SrB2F8 [C2/m], Zn substituting for B, 1 in 8 / DFT-r2SCAN / net spin moment of the cell: 1 μB / largest spin moment on one atom: 0.217 μB
orthorhombic Ag<sub>4</sub>AuIn (010) [Cmmm, no. 65], 12.5 Å film / DFT-r2SCAN / surface energy: 1.09 J/m²